Computed values

HfZrO4 (Pmmn), +2% biaxial strain in the (001) plane, other dimensions held by GLLB-SC (remark: doubtful) → harmonic average of the effective mass of holes over crystal directions 1.273 m_e
tetragonal TlInTe2 (I4/mcm), +4.5% shear strain between [100] and [001] by PBEsol → harmonic average of the effective mass of holes over crystal directions 0.419 m_e